Simulation summary

compound, symmetry, method, elastic constant C11 [GPa], elastic constant C12 [GPa], elastic constant C13 [GPa], elastic constant C22 [GPa], elastic constant C23 [GPa], elastic constant C33 [GPa]
Sc3AsO7, C2221, DFT (r2SCAN), 253, 92.9, 147, 383, 120, 374